Simulation summary

Within MS0, ordered Nb<sub>0.25</sub>Ta<sub>0.75</sub> (Immm) (under 8 GPa) is found to have a density of electronic states g(E) within roughly 0.2 eV on either side of the Fermi level of 1.280 states/eV per atom and a ⟨v<sub>F</sub>⟩ of 4.828 10⁵ m/s.

Within B1WC, 4H-SiC (P63mc) is found to have a theoretical direct band gap of 4.419 eV. When SiC (3C, F-43m) is measured, the smallest direct gap is 6.0 eV (298 K).